Calculated properties

| crystal | symmetry | system | functional | remark | result |
|---|---|---|---|---|---|
| zircon-type hafnium silicate | - | N_O | r2SCAN | - | distance from the N atom to its nearest neighbour, O (charge +5) 1.15 Å; displacement of the N atom from the lattice site (charge +5) 1.57 Å; distance from the N atom to its nearest neighbour, O (charge +4) 1.17 Å; displacement of the N atom from the lattice site (charge +4) 1.27 Å |
| α-cristobalite SiO2(101) surface with 4.9 Si-CH3 groups per nm² | - | etch step (*O)3Si(CH3) + HF(g) + H2O(g) → (*O)3SiF + CH4(g) + H2O(g) (HF replacing CH3, with H2O as the proton's relay), computational cell spanning 1.63 nm² in the surface plane | HSE06-D3(BJ)//r²SCAN+rVV10 | r2SCAN+rVV10 missed its lab check on barriers | activation barrier (from the adsorbed state) 2.18 eV; transition-state energy (relative to the separated reactants) 1.32 eV; reverse barrier (from the adsorbed products) 3.22 eV |
| bare Mo(110) | - | band of the Mo-O stretch of O bonded to C and three Mo (the higher in wavenumber of 2 such; one mode per cell) at the reacting site before the step OMe* + H* → MeOH (earlier: MeOH dissociates at a bond to H), 1.1 nm² cell | r²SCAN+rVV10 | - | mean length of the stretching bonds 2.128 Å; Cartesian force constant between the bond's two atoms (along the bond) 8.0 eV/Å²; share of the named motion in the band 79 % |
| amorphous Ga2O3 | - | O atom (bonded to 3 Ga; 3.73 Å from the defect) at interstitial H (charge -1; as a hydroxyl; nearest metals Ga at 2.5 Å, Ga at 2.5 Å, Ga at 2.7 Å, Ga at 2.9 Å and Ga at 3.1 Å) | HSE06 on r²SCAN geometries | such values missed their lab check; a learned potential made the glass; metals trap two of the electrons; the sign means little, as η is near 1 | quadrupole coupling C_Q of ¹⁷O 4.83 MHz |
| zinc-blende GaSb | F-43m | interstitial B, in the lowest form on its migration path | HSE06 | a rival form or path lies close; not checked against measurements | relaxation volume (charge +1, Fermi level at the valence band top) 12.7 Å³; relaxation volume (charge +1, Fermi level at the conduction band bottom) 37.2 Å³ |
| amorphous InGaZnO4 (bare surface) | - | etch step COF2(g) → COF (on 1 Ga and 1 O) + F (on 2 Zn), with the surface's O-Ga and In-O formed (COF2 breaking its C-F bond), computational cell spanning 1.16 nm² in the surface plane | r²SCAN+rVV10 | not checked against measurements; one patch of a glass that a learned potential made; the adsorbed state is a chemically bound adduct; the path starts from an adduct | adsorption energy before reaction (negative if bound) -1.48 eV |
| rearranged form of amorphous Al2O3 with F | - | recoil ejection of Al from the surface, kick along the outward normal to the Al atom, which has 3 Al-O and 1 Al-F bonds to the surface and lies 2.74 Å below the highest atom, 1.11 nm² cell at 0 K, one trajectory after a recoil of 20.64 eV | r²SCAN molecular dynamics | a learned potential made the glass | magnetic moment within the Al's atomic spheres (at 40.81 fs) 0.00 μB; magnetic moment within the Al's atomic spheres (at 48.31 fs) 0.00 μB; magnetic moment within the Al's atomic spheres (at 57.94 fs) 0.00 μB; magnetic moment within the Al's atomic spheres (at 68.18 fs) 0.00 μB |
| H abstraction from BH3* forming BH2* and H* on Ir(111) functionalized with 3.1 acac per nm² | - | 1.61 nm² cell, acac: acetylacetonate | harmonic transition-state theory on r²SCAN+rVV10//rev-vdW-DF2 | the same calculation in rev-vdW-DF2 missed its lab check on clean surfaces' barriers; an adsorbed state may be short-lived; the layer has a lower arrangement that the search missed; the search may have missed a lower arrangement of the layer; no saddle was found on the path; further bonds break past the saddle | log10 of the forward rate constant in s⁻¹ (200 °C) 10.6; log10 of the forward rate constant in s⁻¹ (300 °C) 11.1; log10 of the forward rate constant in s⁻¹ (400 °C) 11.6 |
| hydroxylated monoclinic HfO2(-111), with 2.3 terminal OH, 2.3 bridging OH and 2.3 H2O per nm² | - | N atom (bonded to 2 C and Hf, and to Hf of the surface) of intact adsorbed Hf(NEtMe)4, coverage 0.76 per nm² | r²SCAN ΔSCF on r²SCAN+rVV10 geometries | its lab check passed, but had no case like this; at best metastable, as a reacted form is lower; a bond of the surface opens | core-level N 1s binding energy (from the vacuum level of the adsorbate-free surface, calibrated to one measured line) 402.71 eV |
| 4H-silicon carbide | P63mc | B_Si-Mg_Si complex, 4H polytype, charge -1, C1 symmetry, atom: the defect's B, with 4 C as neighbours | r2SCAN | the ground state's spin is unsure | single-atom (Einstein) wavenumber (stiffest axis, with all other atoms held) 670 cm-1; single-atom (Einstein) wavenumber (middle axis, with all other atoms held) 612 cm-1; single-atom (Einstein) wavenumber (softest axis, with all other atoms held) 531 cm-1 |
| amorphous In-Ga-Zn-O (In:Ga:Zn = 1:2:1) | - | Ga atom (neighbours O at 1.84, 1.85, 1.87 and 1.90 Å; nearest metal Ga at 2.80 Å; 1.93 Å from the defect) at an O vacancy (charge +2; the missing O was bonded to 2 Ga and 1 Zn; nearest metals Ga at 1.9 Å, Zn at 2.3 Å, Ga at 2.6 Å, Zn at 3.2 Å and Zn at 3.2 Å) | LAK ΔSCF on r²SCAN geometries | not checked against measurements; a learned potential made the glass; without the cell's charged background, about 0.2 eV higher per unit of positive charge | core-level Ga 2p binding-energy shift (relative to its element's mean in the defect-free film) 0.80 eV |
| a-GaZnO (Ga:Zn = 1:1) | - | O atom (bonded to 1 Ga and 2 Zn at 1.82 to 1.95 Å) (the higher in coupling of 2 such), sample 6, generated by quenching, no defect introduced | LAK on r²SCAN geometries | such values missed their lab check; a learned potential made the glass | quadrupole coupling C_Q of ¹⁷O 5.50 MHz |
| initially bare ZrN(100), after adsorbing 4.8 H per nm² | - | removal of one surface atom as NH3(g), 0.84 nm² cell | r²SCAN+rVV10 | not checked against measurements; a rebuilt layer, which a real surface needn't reach; an upper bound | removal energy (at the easiest site found, with any ligands taken from the surface) 3.21 eV |
| anatase TiO2 with 1 B for Ti and 1 F for O in 16 formula units | - | lowest arrangement found, stress-free, space group P1, the ideal anatase cell's axes a ≤ b | LDA | the same calculation in PBEsol on the r2SCAN+rVV10 structure missed its lab check | optical permittivity along a 6.46; optical permittivity along b 6.26; optical permittivity along c 6.01 |
| gaseous YO | - | name: yttrium monoxide | binary-encounter-Bethe (BEB) theory on G0W0 levels//ωB97X-D3(BJ) | not checked against measurements | total electron-impact ionization cross section at 8 eV 0.727 Å²; total electron-impact ionization cross section at 10 eV 1.48 Å²; total electron-impact ionization cross section at 12 eV 2.58 Å²; total electron-impact ionization cross section at 15 eV 3.92 Å²; total electron-impact ionization cross section at 20 eV 5.37 Å²; total electron-impact ionization cross section at 30 eV 6.78 Å² |
| Ge (Fd-3m) doped with 1.56 at.% substitutional S (6.8×10²⁰ cm⁻³) | - | neutral dopants in a periodic supercell, undoped r2SCAN lattice parameters, without SOC, CBM taken at L | LAK on r²SCAN geometries | not checked against measurements; its carriers are neither clearly free nor bound | shift of the valence band edge on doping (aligned at the host's cores) -0.109 eV; spectral weight kept by the valence band edge 95 %; share of the valence band edge on S 1.7 %; shift of the conduction band edge on doping (aligned at the host's cores) -0.132 eV; spectral weight kept by the conduction band edge 92 %; share of the conduction band edge on S 2.3 % |
| thermal (non-plasma) ALD of Co onto Co(0001) with sequential Co(tmeda)Cl2 and N2O exposures, Co(tmeda)Cl2 first | - | doses: 10 Pa for 2 s then 100 Pa for 10 s, with 5 s purges, tmeda: tetramethylethylenediamine | a mean-field microkinetic model on rev-vdW-DF2 (worse than guessing on published processes) | this model missed its lab check; may miss an oxide, with no Hubbard U; the model has no sink for the precursor's carbon, so any that stays limits growth; no growth of Co, with solid C favoured; that may be false, as this functional puts deposition too far uphill | net Co growth per cycle (100 °C) 0.00 atoms/nm² |
| single substitutional I impurity in the surface plane of Ru(10-11) | - | I displaced from the lattice site after relaxation | BEEF-vdW on rescaled rev-vdW-DF2 geometries | the same calculation in rev-vdW-DF2 missed its lab check on pure metals; metastable, as the impurity lies lower away from the site | substitution energy (I taken from gaseous HI minus ½ H2, Ru returned to solid Ru) -1.37 eV; segregation energy (from the like site 4.4 Å deep, negative if this site is favored) -4.96 eV |
| single Al adatom at an A-type step on Al(111) with 50% Cu in the edge row, at every other site | - | - | PBEsol | the same calculation in r2SCAN+rVV10 missed its lab check on metal adatoms; the added element's arrangement is assumed | adsorption energy at the step's foot, from the free atom (negative if bound) -3.674 eV |
| otherwise clean GaAs(001)-β2(2×4) | - | reaction H2(g) + CH3* → H* + CH4(g) (exchange with a surface group; the molecule's H atom bonds to the surface group's C atom, and the rest of the molecule stays on the surface) at a surface Ga atom at the trench's edge, a neighbouring As bears H, 2.55 nm² cell | HSE06-D3(BJ)//r²SCAN+rVV10 | not checked against measurements | activation barrier (from the adsorbed state) 1.50 eV; transition-state energy (relative to the separated reactants) 1.37 eV; reverse barrier (from the adsorbed products) 1.43 eV; overall barrier (largest rise from any state to a later one, desorption included) 1.50 eV |
| reconstructed hydroxylated tetragonal SrTiO3(001), SrO-terminated, with OH bridging two Sr and lattice OH, after adsorbing 6.6 HF per nm² | - | reaction HF(g) → HF(surface, split or whole), simulation cell with a 1.21 nm² cross-section parallel to the surface | rev-vdW-DF2//r²SCAN+rVV10 | not checked against measurements; a rebuilt layer, which a real surface needn't reach | mean reaction energy (from zero up to this coverage) -1.49 eV; mean reaction energy (from 5.0 per nm² up to this coverage) -1.33 eV |
| zinc telluride | - | B_Te | r²SCAN+rVV10 with HSE06 band edges | a charge may not be stable | highest stable charge 1 e |
| H_i close to the Si(001)–Al2O3 boundary | - | 0.1 Å into the Si from interface 1, the upper (001) face of Si against Al2O3, bonded to 1 O at charge +1, bonded to 1 Si at charge -1 | HISS | one site in one model; the same calculation in HSE06 missed its lab check | effective correlation energy U (charge 0) 0.30 eV |
| AlHCl2 adsorbed on Al-terminated D023-ZrAl3(110) | - | - | detailed balance with unit sticking on RPBE//rev-vdW-DF2 | the same calculation in rev-vdW-DF2 missed its lab check on binding energies | log10 of the desorption rate constant in s⁻¹ (200 °C) 1.8; log10 of the desorption rate constant in s⁻¹ (300 °C) 4.4; log10 of the desorption rate constant in s⁻¹ (400 °C) 6.2 |